## Ba₄Sb₂O₉ [P6₃/m]
r²SCAN shifted to the HSE06 gap results
refractive index in the long-wavelength limit: 1.85
high-frequency dielectric constant ε∞: 3.41
n at 589 nm: 1.87
long-wavelength refractive-index anisotropy: 0.020
optical anisotropy Δn (589 nm): 0.020
reciprocal dispersive power: 42

## Pb₄FeSb₆S₁₄ [P2₁/c]
r²SCAN shifted to the HSE06 gap results
refractive index in the long-wavelength limit: 3.00
high-frequency dielectric constant ε∞: 9.02
n at 589 nm: 3.36
long-wavelength refractive-index anisotropy: 0.253
optical anisotropy Δn (589 nm): 0.418
threshold energy for direct absorption of 1 per micrometer: 2.44 eV

## PbMnPa₂O₈ [Cmmm]
r²SCAN shifted to the HSE06 gap results
refractive index in the long-wavelength limit: 2.48
high-frequency dielectric constant ε∞: 6.17
n at 589 nm: 2.47
long-wavelength refractive-index anisotropy: 0.341
optical anisotropy Δn (589 nm): 0.878
threshold energy for direct absorption of 1 per micrometer: 1.19 eV

## Cs₂UAs₂S₆ [C2/m]
r²SCAN+rVV10 shifted to the HSE06 gap results
refractive index in the long-wavelength limit: 2.37
high-frequency dielectric constant ε∞: 5.60
n at 589 nm: 2.94
long-wavelength refractive-index anisotropy: 0.256
optical anisotropy Δn (589 nm): 0.810
threshold energy for direct absorption of 1 per micrometer: 2.06 eV